Si-for-Ta substitution at the (10-11) twin interface in WC-type TaN (one solute atom per 0.90 nm²) was studied in DFT-r2SCAN (remark: not checked against measurements), where its ΔW_sep per solute atom (Rice-Wang), solute at the most stable site of either fracture surface, negative for embrittlement equals -2.63 eV, its change in work of separation per unit area (solute at its most stable site on either fracture surface) equals -0.47 J/m2 and its segregation energy at the free surface for the solute in its preferred site on either fracture surface, zero at a substitutional site in bulk TaN (negative = segregates) equals -3.96 eV.
Antimony on the gallium site (Sb(Ga)) in wurtzite GaN (charge +1, 1 unpaired electron) was studied in DFT-r2SCAN, where its on-site force constant of Sb along the softest direction equals 21.1 eV/Å², its Sb self-force constant in the principal direction of intermediate stiffness equals 21.8 eV/Å² and its Sb self-force constant along the stiffest principal axis equals 21.8 eV/Å².
Within DFT-r2SCAN, an In atom (bonded to 6 O; 3.70 Å from the defect) at interstitial H (charge -1; as H on metal; nearest metals In at 1.8 Å, In at 2.7 Å, Zn at 2.8 Å, Zn at 2.9 Å and Zn at 3.5 Å) in a-InGaZnO (In:Ga:Zn = 2:1:1) (remark: not checked against measurements; a learned potential made the glass; usually not the lowest form at this charge; without the cell's charged background, about 0.2 eV higher per unit of positive charge; with the core hole its sign may differ) is found to have an In 1s binding energy shift without final-state effects, relative to the In average in the defect-free film of 0.15 eV and a defect-induced initial-state shift in the In 1s binding energy of the same atom of 0.14 eV.
Na on Zn's site next to a vacancy of O in wurtzite ZnO [P63mc] (net spin 0 μB at charge +1 and 1 μB at charge 0) was studied in HISS + one-dimensional multiphonon theory with HSE06 coupling (remark: one charge is never the lowest (negative U); such values missed their lab check badly, and real capture can be far faster), where its direct nonradiative multiphonon hole capture cross section at T = 300 K, initial charge state 0 equals 1.6e-22 cm².